Computed values

compound	symmetry	system	method	Si–O–Si valence angle [°]
diamond cubic Si	Fd3̄m, No. 227	nearest-neighbor N_Si–Oᵢ pair, charge 0, C1 symmetry, atom: the defect's O, with 2 Si as neighbours	DFT-r2SCAN	151